Simulation summary

Task: estimate the WC result for MgTi2C in R3m, No. 160.
Answer: V/N 15.2 A^3/atom